Simulation summary

Crystal, Space group, Functional, Result
tetragonal Sc4CO2N, No. 139, r²SCAN, scandium 3d occupation number per atom 1.6; occupied Sc 3d band centre relative to E_F -4.00 eV; carbon 2p occupation number per atom 3.5; occupied C 2p band centre relative to E_F -2.63 eV; oxygen 2p occupation number per atom 5.0; occupied O 2p band centre relative to E_F -6.60 eV
Ba2Pt6SnGe, C2/m, r²SCAN, tin 5p occupation number per atom 2.9; occupied Sn 5p band centre relative to E_F -3.66 eV; germanium 4s occupation number per atom 1.4; occupied Ge 4s band centre relative to E_F -9.60 eV; germanium 4p occupation number per atom 3.0; occupied Ge 4p band centre relative to E_F -4.01 eV